Within r2SCAN+rVV10, the reaction O-[C8H11O2Si]* + HfCp(NMe2)3 → O-Hf(C5H5)(NMe2)2* + [C8H11O2Si]NMe2* (HfCp(NMe2)3 = (cyclopentadienyl)tris(dimethylamido)hafnium) at a full inhibitor layer of trimethoxy(phenyl)silane (bound by SiPh(OMe)3 + H* → SiC8H11O2* + CH4O; 2.5 per nm²), less one molecule per cell, on amorphous HfO2 with 6.7 OH per nm² (1.19 nm² cell) (remark: an unconfirmed saddle; one patch of a glass that a learned potential made; other bonds change too; the reference layer relaxed to a lower form) is found to have a transition-state Si–N distance (reacting atoms) of 1.80 Å, a transition-state Hf–O distance (reacting atoms) of 2.07 Å, a transition-state Si–O distance (reacting atoms) of 2.52 Å and a transition-state Hf–N distance (reacting atoms) of 2.51 Å.